an O vacancy in amorphous InGaZnO4 of low density (4.75 g/cm³), 30 sampled sites that can trap electrons, Fermi level at the conduction band minimum; HISS (remark: a learned potential made the glass; not checked against measurements); percentage of sites favoring the 0 charge state energetically: 93 %; percentage of sites favoring the +2 charge state energetically: 7 %
O vacancy holding two H in amorphous Ga-Zn oxide (Ga:Zn = 1:1), 8 sampled sites that can trap electrons, Fermi level at the conduction band minimum; HISS (remark: a learned potential made the glass; not checked against measurements); percentage of sites favoring the 0 charge state energetically: 88 %; percentage of sites favoring the +2 charge state energetically: 12 %
an O vacancy in amorphous In-Ga oxide (In:Ga = 1:5), 32 sampled sites that can trap electrons, Fermi level at the conduction band minimum; HISS (remark: a learned potential made the glass; not checked against measurements); percentage of sites favoring the 0 charge state energetically: 97 %; percentage of sites favoring the +2 charge state energetically: 3 %